With HSE06, we obtain for Sr15Ti16SnO48 [Cm] a computed band gap of 2.66 eV.
Calculations on Bi2Ge2O7 [C2/m] with G0W0 with spin-orbit coupling yield a computed band gap of 3.33 eV.
Calculations on TlBa2F7 [P212121] with HSE06 yield a computed band gap of 5.67 eV.
Calculations on In7AsP6 [I-4m2] with HSE06 with spin-orbit coupling yield a computed band gap of 1.18 eV.
With HSE06, we obtain for SrSmGaO4 [Pna21] (remark: 4f levels left out) a computed band gap of 5.41 eV.
With HSE06, we obtain for Ga2SiTe [I-42d] a computed band gap of 1.42 eV.
Calculations on CsBaCaH3S [I4mm] with HSE06 yield a computed band gap of 3.72 eV.
With HSE06, we obtain for Ag2ZnBe3Al2Te8 [P-4] a computed band gap of 2.55 eV.
With HSE06, we obtain for Na3LiMo6Se8 [P-1] a computed band gap of 1.82 eV.
With HSE06, we obtain for AlB31N32 [P-43m] a computed band gap of 5.66 eV.
With r2SCAN, we obtain for CaCr6Te13O36 [P3] a computed band gap of 2.65 eV.
Calculations on LaTa2O5N [Pnma] with HSE06 yield a computed band gap of 3.37 eV.